DFT results

* 4H-silicon carbide, Si on the C site next to substitutional vanadium on the Si site, 4H polytype, charge -1, spin 1, on the quasi-cubic site of C and the quasi-cubic site of Si, about C3v symmetry, nucleus: Si with 4 C at 1.84 to 1.89 Å, 3.18 Å from the atom with the most spin, mean of 6 alike: DD-PBE0 on HSE06 geometries (remark: the isotropic part lacks core polarization) ²⁹Si isotropic hf coupling (Axx + Ayy + Azz)/3 -7.94 MHz, anisotropic part b of the silicon-29 hyperfine interaction (where A∥ = a + 2b) -0.62 MHz
* c-silicon, Bi substitutional, charge 0, spin 1/2, about Td symmetry, nucleus: Si with 4 Si at 2.36 Å, 4.48 Å from the atom with the most spin, mean of 6 alike: PBEsol on HSE06 geometries (remark: the cell is far too small for this state; the isotropic part lacks core polarization) ²⁹Si isotropic hf coupling (Axx + Ayy + Azz)/3 -26.1 MHz, anisotropic part b of the silicon-29 hyperfine interaction (where A∥ = a + 2b) 0.07 MHz